- triclinic Ba3LaO4 (P-1): TM DOS within ~0.4 eV of E_F 0.239 states/eV per atom
- A15 Mo3Al (Pm-3n), Sn substituting for Al, 1 in 8: DFT (r2SCAN) DOS within ~0.4 eV of E_F 0.448 states/eV per atom
- orthorhombic Ta3NbV6Si6 (Amm2), substitutional titanium on the tantalum site (next to 5 Si, 2 Ta and 8 V), 1 in 6: HSE12s DOS within ~0.4 eV of E_F 0.420 states/eV per atom
- monoclinic CoPt2Al4 (C2/m): DFT-PBEsol DOS within ~0.4 eV of E_F 0.245 states/eV per atom
- tetragonal Pd2AuAl (P4/mmm), substitutional cadmium on the palladium site, 1 in 16: r²SCAN+SOC DOS within ~0.4 eV of E_F 0.312 states/eV per atom
- monoclinic Mg4Ag4Zn7Ga (C2/m), close pair: r²SCAN+SOC DOS within ~0.4 eV of E_F 0.277 states/eV per atom
- hexagonal Rh3Co (P6_3/mmc), substitutional gold on the rhodium site, 1 in 18: DFT-PBEsol (remark: doubtful: two programs disagree under PBEsol) DOS within ~0.4 eV of E_F 1.320 states/eV per atom, total spin moment per cell 19.7 Bohr magnetons, highest spin magnetic moment among all atomic sites 1.986 Bohr magnetons
- ZrCr3Mo3P4 (P-6m2): v2-sregTM DOS within ~0.4 eV of E_F 0.805 states/eV per atom, spin polarization P close to the Fermi level 30.95 %, highest spin magnetic moment among all atomic sites 1.223 Bohr magnetons